First-principles data

When GaNi<sub>2</sub>Co (P4/mmm, No. 123) (-3% biaxial strain in (001), no Poisson relaxation) is calculated with PBEsol, the total magnetic moment per atom is 0.4 Bohr magnetons per atom.